{"formula": "N5NbZr4", "sg": "R-3m", "case": "neutral H_i, 30-atom cell", "xc": "DFT (r2SCAN)", "density of electronic states g(E) within roughly 0.4 eV on either side of the Fermi level [states/eV per atom]": 0.314}
{"formula": "Ge2MgRu2", "sg": "P4/mbm", "case": "neutral Mg_Ge, 30-atom cell", "xc": "hybrid DFT (HSE06)", "density of electronic states g(E) within roughly 0.4 eV on either side of the Fermi level [states/eV per atom]": 0.296}